DFT results

dolomite (MgCaC2O6)
functional: PBE
electron effective mass: 1.99 electron masses

ordered Sn0.5Si0.5O2 in I-4, tetragonal, using the GeSiO4 cell parameters
functional: PBEsol
electron effective mass: 0.53 electron masses

normal spinel Al2MgO4
functional: TPSS
electron effective mass: 0.37 electron masses

gamma-Mg2SiO4
functional: revTPSS
electron effective mass: 0.37 electron masses

tetragonal PbTiO3 in P4mm, at 15 GPa
functional: LDA
remark: doubtful
electron effective mass: 0.60 electron masses

antifluorite Na2Se in Fm-3m, cubic
functional: PW91
electron effective mass: 0.24 electron masses

TiSi2C3 in I-4m2, tetragonal
functional: GLLB-SC
remark: doubtful
electron effective mass: 1.90 electron masses

GaAlN2 in P3m1, +1% biaxial strain in the (11-20) plane
functional: PBE+D3
electron effective mass: 0.23 electron masses

zinc-blende BN, (111) biaxial strain, ε∥ = +2%, ε⊥ = 0
functional: RPBE
electron effective mass: 0.39 electron masses

ZnSe in F-43m, on the lattice of ZnS
functional: revPBE
electron effective mass: 0.13 electron masses
experimental value: unstrained ZnSe (cubic, F-43m): electron mass = 0.16 m_e

LiKTe in P4/nmm, tetragonal, external pressure of 2 GPa
functional: mBJ+SOC
remark: doubtful
electron effective mass: 0.74 electron masses

ordered Sc0.5In0.5N in P4/mmm, tetragonal
functional: PBE
electron effective mass: 0.10 electron masses